First-principles data

crystal  case  theory  remark  reaction energy of ligand uptake [eV]
α-AlF3(01-12) at its fivefold site  reaction Al(NH2)* + F* + NH3(g) → Al(NH2)2* + HF(g) at a top Al atom (originally bonded to 5 F), 1.92 nm² cell  ωB97M-V//r2SCAN+rVV10  not checked against measurements  0.92
clean In₂O₃(111) surface of the bixbyite phase  reaction In(HCOO)2* + HCOOH(g) → In(HCOO)3* + H* (on O) at a top In atom (originally bonded to 5 O), 1.78 nm² slab cell  r2SCAN+rVV10  not checked against measurements; a state may be metastable; the last uptake includes an O atom's return to its site  -1.09
LaF₃(0001) surface  reaction La* + F* + HNMe2(g) → La(NMe2)* + HF(g) at a top La atom (originally bonded to 9 F), 1.33 nm² slab cell  RPBE//r2SCAN+rVV10  not checked against measurements  2.24
fluorine-passivated α-Al₂O₃(0001) with 10.2 fluorine atoms per nm²  reaction Al* + F* + SiI4(g) → AlI* + SiFI3(g) at a top Al atom (originally bonded to 3 F and 3 O), restructured surface, 1.37 nm² supercell  r2SCAN+rVV10  not checked against measurements; the starting site has a lower form; the surface has many rebuilt forms, and lower ones may exist  -0.30
amorphous-phase ZrF₄  reaction Zr* + F* + CH4(g) → Zr(CH3)* + HF(g) at a top Zr atom (originally bonded to 6 F), 1.39 nm² slab cell  ωB97M-V//r2SCAN+rVV10  not checked against measurements; one site of one small amorphous model  2.55
bare wurtzite ZnO(10-10)  reaction Zn(OCH3)* + CH3OH(g) → Zn(OCH3)2* + H* (on O) at a top Zn atom (originally bonded to 3 O), 1.34 nm² cell  rev-vdW-DF2//r2SCAN+rVV10  not checked against measurements; a state may be metastable  -1.36
GaN(0001), with three Cl for every four top Ga atoms  reaction Ga* + Cl* + Hhfac(g) → Ga(hfac)* + HCl(g) at a top Ga atom (originally bonded to 3 N and 2 Cl), 1.05 nm² slab cell  ωB97M-V//r2SCAN+rVV10  not checked against measurements; the polar slab has an unscreened field  0.11
HfF₄(100) surface  reaction HfCl3* + F* + SiCl4(g) → HfCl4* + SiFCl3(g) at a top Hf atom (originally bonded to 6 F), 1.52 nm² slab cell  HSE06-D3(BJ)//r2SCAN+rVV10  not checked against measurements; a state may be metastable  0.26
(0001) surface of cobalt with one adatom  reaction CoCl2(CO)* + CO(g) → CoCl2(CO)2* at the added Co atom (originally bonded to 3 Co), 1.31 nm² slab cell  RPBE//r2SCAN+rVV10  not checked against measurements; a state may be metastable  -0.87
ZnF2(110)  reaction ZnH* + F* + SiH4(g) → ZnH2* + SiH3F(g) at a top Zn atom (originally bonded to 5 F), 1.65 nm² cell  RPBE//r2SCAN+rVV10  not checked against measurements; a state may be metastable  -0.04
bare rutile-phase TiO₂(110) slab  reaction Ti(CF3COO)2* + CF3COOH(g) → Ti(CF3COO)3* + H* (on O) at a top Ti atom (originally bonded to 5 O), 1.15 nm² slab cell  HSE06-D3(BJ)//r2SCAN+rVV10  not checked against measurements; a state may be metastable; sensitive to the slab's thickness  -0.71
CuCl₂(001) surface  reaction Cu(OCH3)* + Cl* + CH3OH(g) → Cu(OCH3)2* + HCl(g) at a top Cu atom (originally bonded to 4 Cl), 1.67 nm² slab cell  rev-vdW-DF2//r2SCAN+rVV10  not checked against measurements; a lower magnetic state may exist; a state may be metastable; its electronic state is in doubt  0.46